First-principles data

compound	symmetry	case	theory	result
Pb7SnSe8	Fm-3m, cubic	-	r²SCAN	mean atomic volume 29 A^3/atom
HfFeIr2Co2Al2	P-4m2, tetragonal	-	GGA-PBEsol	electronic DOS in a window of about ±0.2 eV centered on the Fermi energy 0.722 states/eV per atom; spin polarization ratio near the Fermi energy -37.96 %; highest spin magnetic moment among all atomic sites 2.879 μ_B
Sc3InAl2N6	Amm2, orthorhombic	on the lattice of Sc3InGa2N6	r²SCAN	mean nearest-neighbor separation 2.103 Å; avg. NN distance at the Al site (6 neighbors) 2.179 Å
NaSbTe2	R3m, rhombohedral	-	HSE	electron effective mass 0.15 m_0
C11H20N2O3	P1	-	HSE06+D3(BJ)	calculated direct band gap 6.389 eV
BaSrPb2Zn2N4	Amm2, orthorhombic	-	revTPSS	calculated direct band gap 0.423 eV
LaNiGa3	I4mm, tetragonal	+1.5% uniaxial strain along [001]	r²SCAN	mean atomic volume 19 A^3/atom
Cd4MgHgSe4Te2	Pmm2, orthorhombic	at 3 GPa	GGA-PBEsol	mean atomic volume 28 A^3/atom